CuAu-ordered GaInP2 [P-4m2] by TASK -> calculated energy band gap 1.90 eV [measured: Ga0.5In0.5P (alloy, F-43m): band gap = 1.9 eV (298 K, direct, disordered, lattice-matched to GaAs, spectroscopic ellipsometry)]
monoclinic H2 Na1 O2 Rb1 [Pm, monoclinic] by PBEsol+D3(BJ) -> atomic volume 14.6 A^3/atom
Ta2SiS2, sheet, two layers, parallel, S over Ta by DFT-LDA -> work function 5.35 eV
Nb2S3Te [P3m1] by r2SCAN meta-GGA (remark: doubtful) -> density of states within about 0.4 eV of the Fermi energy 0.718 states/eV per atom
monoclinic Al1 As2 Ga1 In2 P2 [Pm, monoclinic], superlattice, 3/3 stacking by MACE-MPA-0 (machine-learned potential) -> atomic volume 25.0 A^3/atom
Pt3 Se4 Te2, ultrathin sheet, 2L, parallel orientation, Se eclipsing Se by PBE+D3(BJ) (remark: doubtful) -> density of states within about 0.2 eV of the Fermi energy 0.279 states/eV per atom
orthorhombic As4 In6 N1 P1 [Pmm2, orthorhombic], superlattice, 1/1 stacking by HSE06 hybrid DFT (remark: doubtful: the step to a band edge, which was taken from another method's bands, may not hold here) -> calculated energy band gap 0.00 eV
tetragonal C2 Hf1 N2 Ti1 V2 [P4/mmm, tetragonal], superlattice, 1/1 stacking by DFT (PBEsol) -> atomic volume 9.8 A^3/atom
IrNi3 [R-3m] by PET-OMat-S (machine-learned potential) -> formation energy from the elements 0.06 eV per atom
triclinic Ge2 O8 Si1 Sn1 [P1, triclinic], superlattice, 1/1 stacking by MACE-MPA-0 (machine-learned potential) -> Debye temperature from elastic constants 324.5 K
Ge1 Sb2 Se4, ultrathin sheet, parallel bilayer, Se-on-Ge stacking by rev-vdW-DF2 (remark: doubtful) -> work function 5.79 eV
hexagonal Li1 S1 Sc1 Se1 [P-6m2, hexagonal], superlattice, 3/3 stacking by DFT (PBE) -> direction-averaged hole mass mh (harmonic mean) 0.717 m₀
monoclinic Br1 Cl2 I1 K4 [P2/m, monoclinic], superlattice, 1/1 stacking by PBEsol+D3(BJ) -> atomic volume 32.2 A^3/atom
tetragonal As1 Ca1 Cd1 H1 [P4/mmm, tetragonal], superlattice, 1/1 stacking by DFT (PBEsol) -> density of states within about 0.4 eV of the Fermi energy 0.124 states/eV per atom
NbSe2, sheet by PBE+D3(BJ) -> work function 5.50 eV
PbCl2, sheet, two layers, parallel, Cl over Cl by DFT (PBEsol) -> CBM depth below vacuum 4.38 eV